Calculated properties

| Formula | Space group | Case | Theory | Remark | Formation energy [eV] |
|---|---|---|---|---|---|
| Sr2Ir4AlGe3 | P-4m2 | neutral Ge vacancy (4-fold site), 30-atom cell, from the pure elements | MACE-MPA-0 (machine-learned potential) | - | 2.61 |
| Pt6Ga8Si | No. 148 | neutral Ga vacancy defect (6-fold site), 30-atom cell, from the pure elements | DFT-HSE06 | doubtful: it includes the strain energy of another functional's geometry | 0.90 |
| Zr4NbCN4 | No. 166 | neutral B interstitial, 30-atom cell, from the pure elements | DFT-HSE06 | doubtful: it includes the strain energy of another functional's geometry | 4.01 |
| WPt6Au | P4/mmm | neutral Pt-on-W antisite, 32-atom cell, from the pure elements | PET-MAD-S 1.6 (machine-learned potential) | - | 1.13 |